| crystal | system | method | remark | zero-point correction to the forward barrier (with hydrogen) [eV] | zero-point correction to the forward barrier (with deuterium) [eV] | zero-point correction to the reverse barrier (with hydrogen) [eV] | zero-point correction to the reverse barrier (with deuterium) [eV] | zero-point correction to the reaction energy (with hydrogen) [eV] | zero-point correction to the reaction energy (with deuterium) [eV] |
|---|---|---|---|---|---|---|---|---|---|
| SiO₂ on Si₀.₇₅Ge₀.₂₅(110) strained to the silicon lattice | Si dangling bond (backed by three Si, a centre of the Pb family) near the interface, 0.7 Å into the Si0.75Ge0.25 from interface 2, total charge 0, reaction: Si-H + H′2 → Si-H′ + HH′ | r²SCAN | one path at one site in one model; only H's modes are counted; the same calculation in HSE06 missed its lab check | -0.054 | -0.038 | -0.057 | -0.040 | 0.003 | 0.002 |
| C adatom with one dangling bond and three Si back-bonds, positioned over a second-layer C, near the 4H-SiC/nitrided SiO₂ interface on the polar faces | 0.5 Å into the amorphous SiO2 from interface 1, the Si face, (0001), of 4H-SiC against nitrided SiO2, total charge -1, reaction: C-H + H in a bond of the channel → bare C + H2 | r²SCAN | one path at one site in one model; the bonds that change differ from those named; a lower spin state wasn't relaxed; only H's modes are counted; the same calculation in HSE06 missed its lab check | -0.213 | -0.151 | -0.050 | -0.035 | -0.163 | -0.115 |